Computed values

- Ta2O5 (Cm), interstitial O, in the growth that favours it most: r2SCAN with HSE06 band edges (remark: further charges may be stable) formation energy (charge +3, Fermi level at VBM) -1.43 eV, formation energy (charge +2, Fermi level at VBM) -0.76 eV
- ZrCoRuSn (F-43m): r2SCAN with spin–orbit coupling orbital moment of Ru for c-axis magnetisation 0.012 Bohr magnetons, orbital contribution to the Ru magnetic moment with spins oriented along the a axis 0.009 Bohr magnetons
- TiSnO3 (P21/m), Sn_i, defect formation energy minimized over growth conditions: r2SCAN+rVV10 with HSE06 band edges (remark: further charges may be stable) formation energy (charge +3, Fermi level at VBM) -0.79 eV, formation energy (charge +2, Fermi level at VBM) 0.19 eV
- MnAlSi (I4mm), B_Si, defect formation energy minimized over growth conditions: r2SCAN with HSE06 band edges (remark: further charges may be stable) defect formation energy E^f for a mid-gap Fermi level 1.53 eV